Formula & Symmetry & Case & expt. & Theory & Remark & Calculated band gap [eV] \\
\hline
Sc$_{2}$InGa$_{2}$N$_{5}$ & No. 160 & - & - & WC & - & 1.49 \\
gamma-CuI & No. 216 & at 8 GPa & CuI (γ, zincblende, F-43m) at ambient pressure: band gap 3.12 eV (0 K, direct) & GFN1-xTB (tight binding) & - & 2.87 \\
NbTiN$_{2}$ & No. 123 & - & - & PW91+SOC & - & 0.00 \\
Ag$_{2}$AsO$_{3}$F & No. 15 & uniaxial [100] strain of -3% & - & PBEsol & doubtful: the gap is so narrow that the bands may be crossed or inverted & 0.06 \\
SiP & - & two-dimensional crystal, in-plane strain: -2%, biaxial & - & HSE06@PBE & - & 2.58 \\
Ga$_{5}$Al$_{3}$Se$_{6}$S$_{2}$ & No. 156 & (0001)-plane biaxial strain: +2%, cell clamped out of plane & - & HSE06@PBE & - & 1.38 \\
Al$_{5}$In$_{3}$P$_{2}$Bi$_{2}$Sb$_{4}$ & No. 8 & - & - & PBEsol & - & 0.00 \\
SrCl$_{2}$ & No. 136 & - & SrCl2 (Fm-3m): band gap 7.5 eV & HSE06@PBE & - & 6.56 \\